DFT-r2SCAN run on a-SrSiAlOx (Sr:Si:Al = 40:38:22) (remark: a learned potential made the glass) finished: formation energy = -3.163 eV/atom